Calculated properties

a Ge dangling bond (backed by three Ge) near the interface of GeO2 on Ge(111), 0.8 Å into the Ge from interface 2 by TASK (remark: one site in one model; the same calculation in HSE06 failed its lab check on Si and SiC) -> effective correlation energy U (charge 0) 0.53 eV
RhSi (rhodium silicide) in Pnma, no. 62, He bound to the Rh vacancy, He adjacent to 6 Si and 4 Rh, E_f(vacancy) included, reference states: He gas for the solute, pure Rh for the removed atom by r²SCAN+rVV10 on rescaled r²SCAN geometries (remark: not checked against measurements) -> solution energy (without zero-point energy) 4.55 eV, solution energy (with zero-point energy from r2SCAN) 4.65 eV
surface reaction CH₃OH_ads → CH₃_ads + OH_ads on Ir(211) with a F precoverage of 12.8 × 10¹⁴ atoms/cm², supercell area of 1.09 nm² by optB88-vdW//rev-vdW-DF2 (remark: not checked against measurements; the layer rearranges into a higher form than its reference, and a lower one may exist) -> reaction energy (each species adsorbed separately) 1.00 eV
B1 magnesium oxide, Ga_Mg-Ga_Mg associate, charge -1, spin 1/2, about C2h symmetry, nucleus: O with 5 Mg at 2.07 to 2.14 Å and 1 Ga at 2.16 Å, 2.16 Å from the atom with the most spin, mean of 2 alike by PBEsol on HSE06 geometries (remark: this charge is never the stable one) -> isotropic ¹⁷O hyperfine coupling a -42.8 MHz, axial ¹⁷O hyperfine coupling b (A∥ = a + 2b) -5.75 MHz, quadrupole coupling eQVzz/h of ¹⁷O -1.29 MHz, net spin on the atom (in its Voronoi cell) 0.039 electrons
La solute atom in the [001]-tilt Σ5 (310) symmetric grain boundary of bcc Mo, most energetically favourable site, 1 impurity atom per 0.78 nm² by DFT-r2SCAN -> shortest La-Mo distance from the solute 2.72 Å, Bader charge of the La solute 0.70 e, Voronoi volume of the La solute 19.6 Å³
Rh (rhodium metal) in Fm-3m, no. 225, cleavage along a (111) plane doped with Mn at Rh sites, 4.0 Mn atoms/nm² (1 per 4 primitive in-plane cells), charge-neutral supercell, cleavage plane between atomic layers 2.19 Å apart, Mn in the crystal prior to cleavage by DFT-r2SCAN (remark: r2SCAN probably overstates the clean faces' magnetism) -> Bader charge of Mn 0.92 e, shortest Mn-Rh distance 2.689 Å, magnetic moment of Mn 3.69 μB, expansion normal to the sheet 0.03 Å
clean Ru(0001), band of the W-F stretch of F bonded to Ru and W (the higher in wavenumber of 2 such; one mode per cell) at the reacting site after the step WF6 → WF5* + F*, 1.0 nm² surface cell by r²SCAN+rVV10 (remark: not checked against measurements; the product may have lower forms) -> infrared intensity (per cell, field normal to the surface) 0.1 km/mol
a-Si:H with 10 at.% H (H₁₂Si₁₀₈ model), one Kr atom by rev-vdW-DF2 on r²SCAN+rVV10 geometries (remark: not checked against measurements; a learned potential made the glass) -> solution energy at the lowest site (from the free gas, negative if bound, median over 5 cells) 0.19 eV
reaction WH2Cp2* → WH2(Cp)* + (Cp)* on W(110) by RPBE//rev-vdW-DF2 (remark: an adsorbate's ring lies on the surface, and has nearly left its metal; the barrier may be too low, as DFT didn't follow the whole path; the barrier may be far too high, as the path may not begin at the reactant's lowest pose; it probably has a faster way to split) -> activation barrier from the adsorbed reactant 0.40 eV
the gas-phase dissociation NbCl5(thf)⁻ → NbCl4(thf) + Cl⁻, thf: tetrahydrofuran by ωB97M-V//ωB97X-D3(BJ) (remark: not checked against measurements) -> dissociation energy at 0 K 2.21 eV
2H-tungsten diselenide, Cl_Se-Mo_W associate, 2H polytype, experimental lattice constants, charge state +1 by DFT-r2SCAN (remark: such values missed their lab check, which had only other elements) -> initial-state Se 3d binding-energy shift from the perfect crystal (one atom 2.6 Å from the defect's centre) 0.44 eV, initial-state W 4f binding-energy shift from the perfect crystal (mean over 2 atoms 2.6 Å from the defect's centre) 0.67 eV, initial-state Se 3d binding-energy shift from the perfect crystal (mean over 2 atoms 2.7 Å from the defect's centre) 0.39 eV, initial-state W 4f binding-energy shift from the perfect crystal (mean over 2 atoms 3.5 Å from the defect's centre) 0.39 eV, initial-state Se 3d binding-energy shift from the perfect crystal (mean over 4 atoms 3.5 Å from the defect's centre) 0.41 eV, initial-state Se 3d binding-energy shift from the perfect crystal (mean over 2 atoms 4.2 Å from the defect's centre, the lower in value of 2 sorts there) 0.39 eV
the reaction TiCp2* → Ti(Cp)* + (Cp)* on Si-terminated TiSi(210) (axes b < c < a) by harmonic transition-state theory on RPBE//rev-vdW-DF2 (remark: the surface itself rearranges; DFT didn't follow the whole path) -> log10 of the forward rate constant in s⁻¹ (200 °C) 7.7, log10 of the forward rate constant in s⁻¹ (300 °C) 8.7, log10 of the forward rate constant in s⁻¹ (400 °C) 9.4
amorphous Ga-Zn oxide (Ga:Zn = 1:5), O atom (bonded to 4 Zn; 2.71 Å from the defect) at an O vacancy with one H 2.4 Å away (charge -1; as H on metal; the missing O was bonded to 4 Zn; the metals nearest to the vacant site are Zn at 1.6 Å, Zn at 1.6 Å, Zn at 1.8 Å, Zn at 2.3 Å and Zn at 3.2 Å) by LAK on r²SCAN geometries (remark: such values missed their lab check; a learned potential made the glass; the structure isn't a minimum in HSE06; it may ionize in a larger cell; metals trap two of the electrons, and in HSE06 such forms are almost never as stable as charge +1) -> quadrupole coupling C_Q of ¹⁷O 3.21 MHz
ZnSe in F-43m, in shear on (111) along [11-2], other stresses relaxed by DFT-PBEsol -> true shear stress (at 42% shear strain) 4.20 GPa, true shear stress (at 45.5% shear strain) 4.35 GPa, true shear stress (at 49% shear strain) 4.39 GPa, true shear stress (at 52.5% shear strain) 4.38 GPa, true shear stress (at 56% shear strain) 4.17 GPa
a-Al₂O₃/a-InGaZn₄O₇ stack, O atom (bonded to 1 H at 0.96 Å and 3 In at 2.20 to 2.40 Å; bonded to the added H; 2.5 Å into the amorphous InGaZn4O7 from the interface) at interstitial H (charge +1; 2.1 Å into the amorphous InGaZn4O7 from the interface) in a stack by r²SCAN ΔSCF on HSE06 geometries (remark: atoms' shifts narrowly missed their lab check; one small model of the interface) -> core-level O 1s binding-energy shift (relative to the same atom without the defect) 2.76 eV
beta-gallium(III) oxide in C2/m, no. 12, Mg_Ga-Gaᵢ associate, charge state 0, at the Ga site coordinated by 6 O at 1.94–2.08 Å by DFT-r2SCAN -> Bader charge of O (one atom 5.3 Å from the defect's centre) -1.31 e
a-In–Ga–Zn–O with cation ratio In:Ga:Zn = 5:1:6, O vacancy holding one H (charge 0; with one electron trapped on metals) by LAK on r²SCAN geometries (remark: not checked against measurements; a learned potential made the glass; such forms are almost never the stable ones; most sites may ionize in a larger cell; some sites aren't minima in HSE06; some sites have a separate and much higher structure than the next lower charge's) -> standard deviation of the whole ESR pattern from In, Ga and H hyperfine splittings (mean over 14 sites) 289.9 mT, standard deviation of the whole ESR pattern from In, Ga and H hyperfine splittings (lowest of 14 sites) 17.2 mT, standard deviation of the whole ESR pattern from In, Ga and H hyperfine splittings (highest of 14 sites) 794.4 mT, scatter (1σ) of the standard deviation of the whole ESR pattern from In, Ga and H hyperfine splittings (over 14 sites) 226.3 mT
a-In₂O₃, O atom (bonded to 3 In; 3.92 Å from the defect) at an O vacancy (charge 0; the missing O was bonded to 4 In; nearest metals In at 2.0 Å, In at 2.2 Å, In at 2.5 Å, In at 2.5 Å and In at 3.4 Å) by DFT-r2SCAN (remark: such values missed their lab check; a learned potential made the glass; it may ionize in a larger cell) -> quadrupole coupling C_Q of ¹⁷O 5.05 MHz, field-gradient asymmetry η 0.35
GaF3(01-12) at its fivefold site, reaction Ga* + 3 F* + 2 CO(g) → Ga vacancy + GaF3(CO)2(g) at a top Ga atom (originally bonded to 5 F), 2.01 nm² cell by ωB97M-V//r²SCAN+rVV10 (remark: not checked against measurements) -> overall reaction energy per atom removed 3.71 eV
Co deposition on the (0001) face of Co via thermal ALD half-cycles of Co(acac)2 and O₃, doses: 10 Pa for 2 s then 100 Pa for 10 s, with 5 s purges, acac: acetylacetonate by a mean-field microkinetic model on rev-vdW-DF2 (worse than guessing on published processes) (remark: this model missed its lab check; the growth of metal is probably false, as such processes give oxides; may miss an oxide, with no Hubbard U; the model has no sink for the precursor's carbon, so any that stays limits growth; no sign that the precursor is stable; saturation is unsure, as dense layers rebuild the surface; rests on which adsorbates are assumed to crowd each other; the precursor may go on decomposing, so the real window may end far lower; the film may be impure) -> highest temperature of the ALD window (scanned from 50 to 400 °C) 400 °C
additional B atom in a-TiSi, ensemble average over cells, tunneling effects ignored by RPBE + harmonic transition-state theory on rescaled r²SCAN geometries and vibrations (remark: not checked against measurements; the chain of hops may not join up in DFT; for H in metallic glasses such barriers are mostly above the measured ones; a learned potential made the glass; may be off by several orders of magnitude) -> log10 of the diffusivity in m²/s (25 °C) -39.4, log10 of the diffusivity in m²/s (100 °C) -32.8, log10 of the diffusivity in m²/s (400 °C) -21.1
ZnO (zinc oxide) in P6₃mc, no. 186, wurtzite phase, under uniaxial tensile stress in the [2-1-13] direction by HSE06 on r²SCAN geometries (remark: the same calculation in r2SCAN missed its lab check) -> ideal tensile strength (estimated at r2SCAN's peak strain) 22.8 GPa
V_O in a-In-Ga-O (In:Ga = 2:1), E_F = E_CBM, μ = ½E(O₂) by HISS (remark: a learned potential made the glass; not checked against measurements) -> standard deviation over samples of the lowest formation energy plus long-range migration barrier (charge +2) 0.31 eV
cyclo-CCCCCHCH adsorbed on the Si/Ti-terminated Ti₅Si₃(0001) surface by optB88-vdW//rev-vdW-DF2 (remark: the same calculation in rev-vdW-DF2 missed its lab check; the program warned about an electronic state) -> formation energy (against CH4(g) and H2(g)) 7.09 eV
SnF₄(001), ligand transfer F* + TiCl4 → Cl* + TiFCl3, which hands Cl to a top Sn atom (originally bonded to 6 F; already with 2 Cl in place of as many F), 1.65 nm² supercell by ωB97M-V//r²SCAN+rVV10 (remark: r2SCAN+rVV10 missed its lab check on barriers; a higher saddle may lie on the way; a lower path may exist) -> activation barrier (from the adsorbed state) 0.93 eV, transition-state energy (relative to the separated reactants) 0.50 eV, reverse barrier (from the adsorbed products) 0.58 eV, overall barrier (largest rise from any state to a later one, desorption included) 0.93 eV
a-In–Ga–Zn–O with cation ratio In:Ga:Zn = 2:3:1, mean spectrum of 64 random O atoms, without defects, with a broadening of 1 eV, energy calibration based on the measured peak position of ZnO by r²SCAN with a full core hole (remark: such values missed their lab check; a learned potential made the glass) -> onset of the O K-edge absorption (where the cross-section reaches 0.25 Mb) 532.12 eV, centroid of the O K-edge absorption (over 528 to 548 eV) 538.57 eV, peak energy of the O K-edge absorption (the only peak) 534.3 eV
4H-silicon carbide in P6₃mc, no. 186, Ga_Si-Sc_Si associate, 4H polytype, charge -1, spin 1/2, on the hexagonal site of Si and the quasi-cubic site of Si, about Cs symmetry, nucleus: C with 2 Si at 1.82 to 1.83 Å, 1 Ga at 2.00 Å and 1 Sc at 2.12 Å, with the most spin by DFT-HSE06 -> isotropic ¹³C hyperfine coupling a 54.5 MHz, axial ¹³C hyperfine coupling b (A∥ = a + 2b) 53.8 MHz, net spin on the atom (in its Voronoi cell) 0.564 electrons, net s spin on the atom (in its PAW sphere) 0.018 electrons, net p spin on the atom (in its PAW sphere) 0.304 electrons
gaseous Ga(NEt2)3, name: tris(diethylamido)gallium by G0W0@ωB97X-D3(BJ)//ωB97X-D3(BJ) -> binding energy of occupied level 1 (counted from the highest, with levels of like energy grouped) 7.6 eV
hydroxylated (-111) surface of monoclinic HfO₂ with 2.3 terminal and 2.3 bridging OH groups per nm², N atom (in C12H30N4W; bonded to C and W, and to Hf of the surface) of reacted W(NtBu)2(NMe2)2 (turned into C12H31N4OW (with OH from the slab, on Hf and O)), areal coverage of 0.57 per square nanometer by HSE06 ΔSCF on r²SCAN+rVV10 geometries (remark: its lab check passed, but had no case like this; other products may be lower) -> core-level N 1s binding energy (from the vacuum level of the adsorbate-free surface, calibrated to one measured line) 401.87 eV
Si in Fd-3m, interstitial Ag at the 90° Shockley partial, Burgers vector 1/6⟨112⟩, line along ⟨110⟩, glide plane (111), core structure: glide set, with the single-period reconstruction, one defect per 15.4 Å of line by HSE06 on r²SCAN geometries (remark: the same calculation in r2SCAN missed its lab check; the clean core has a lower form, which was corrected for) -> binding energy to the dislocation (positive if they attract, charge +1) 1.00 eV
2H-MoS2 in P63/mmc, C on S's site next to Re on Mo's site, 2H polytype, at the measured lattice, charge +1, Cs symmetry, local vibrational mode: the highest of 3 by DFT-r2SCAN -> isotope shift of the harmonic wavenumber (¹³C in place of ¹²C at the defect's C) -23.3 cm-1
amorphous TaB₂ with one Ta atom replaced by B, mean of the per-site values by DFT-r2SCAN (remark: a learned potential made the glass) -> Bader charge of B -0.32 e, Bader volume of B 8.8 Å³, magnetic moment of B 0 μB, distance from B to its nearest atom 1.73 Å